First-principles data

orthorhombic HfNb₅Pd₂ (Immm) (-1% biaxial strain in the (100) plane) was studied in DFT (PBEsol) (remark: without LO-TO splitting), where its highest phonon wavenumber at q = 0 (without LO–TO splitting) equals 232 cm⁻¹. Within PET-OMAD-S (machine-learned potential), Pb2GeSi7 (Imm2) (remark: without LO-TO splitting) is found to have a highest phonon wavenumber at q = 0 (without LO–TO splitting) of 451 cm⁻¹. tetragonal GdScCu₂O₂Te₂ (P4mm) was studied in DFT (PBEsol) (remark: without LO-TO splitting), where its highest phonon wavenumber at q = 0 (without LO–TO splitting) equals 485 cm⁻¹. YNbO4 (P2/c) was studied in r2SCAN meta-GGA (remark: without LO-TO splitting), where its highest phonon wavenumber at q = 0 (without LO–TO splitting) equals 805 cm⁻¹. In the lab, YNbO4 (M fergusonite (monoclinic), C2/c) shows a highest zone-centre phonon of 815 cm⁻¹ (powder, Raman-active modes only, Raman spectroscopy).